DFT results

## Ge4S3Se (P-1), lanthanum substituting for germanium, alloy with ordered site occupancy, 2i crystallographic site with 3 adjacent sulfur atoms, 2.44 Å away on average
hybrid DFT (HSE06) results
distance from the La atom to its nearest neighbour, S (charge +1): 2.85 Å
displacement of the La atom from the lattice site (charge +1): 0.56 Å